Calculated properties

| crystal | symmetry | case | theory | result |
|---|---|---|---|---|
| ZnBeS2 | I-42d | - | HSE | complexity factor of the holes in HSE06 1.7; hole mass in HSE06, in the lightest direction 0.81 mₑ; hole mass in HSE06, in the heaviest direction 0.87 mₑ; least vertical distance from the holes' band to the next, near its edge, in HSE06 0.01 eV; assured complexity factor of the holes in HSE06 1.7; assured density-of-states mass of the holes in HSE06 1.20 mₑ |
| Mg-Pt-Sn compound MgPt₂Sn₃ | P4̄m2 | (101) slab | r²SCAN | surface energy 0.79 J/m² |
| V-Ru-Al-Sn compound V₃Ru₈Al₃Sn₂ | Pm3̄m | - | r²SCAN+rVV10 | density 9.51 g/cm³; energy above competing phases 53 meV/atom; cohesive energy 5.93 eV/atom; states at Fermi level 0.09 per eV per atom |
| zirconium titanium nitride ZrTi₃N₄ | Pm3̄m | - | r²SCAN | shear modulus 183 GPa; Young's modulus 452 GPa |
| Li2CuAlSiS5 | P1 | - | HSE | magnetic moment 0.00 μB per atom |
| beryllium selenide BeSe | P6₃mc | As-on-Se substitution (AsSe) | the study of a defect (r²SCAN+rVV10, along one configuration coordinate) | defect's Huang-Rhys factor 7.4; room-temperature width of the acceptor's emission band 0.42 eV |
| Ba₃O₂Te | Immm | - | r²SCAN+rVV10 | energy above competing phases 21 meV/atom |
| KCuHfTe3 | Cmcm | - | HSE | computed least direct gap 0.31 eV; computed band gap with spin-orbit coupling 0.12 eV |
| AlSr₃O₄F | I4/mcm | - | r²SCAN+rVV10 | computed band gap 5.10 eV |
| ytterbium zirconium niobium carbide Yb₂Zr₄Nb₄C₉ | R3̄m | - | r²SCAN | volume 13.3 Å³ per atom |
| Th-Ir-In compound Th₃IrIn₅ | P6̄2m | - | r²SCAN | formation energy -0.57 eV per atom |
| Y₂La₄Cs₂Ge₅Se₇ | P1 | - | GGA-PBEsol | bulk modulus 36 GPa |
| Ni₂Li₃SbO₆ | Fddd | - | r²SCAN+U | density 5.27 g/cm³; energy above competing phases -29 meV/atom |
| indium iridium oxide In₆IrO₁₂ | R3̄ | - | HSE | computed band gap 1.88 eV |
| cesium silver phosphide Cs₅AgP₂ | P6₃/mmc | neutral Ag-site vacancy (VAg) | r²SCAN | change of the net moment by a vacancy 0.93 μB |
| niobium manganese silicide NbMnSi | P6̄2m | - | HSE | density 6.49 g/cm³; energy above competing phases -22 meV/atom |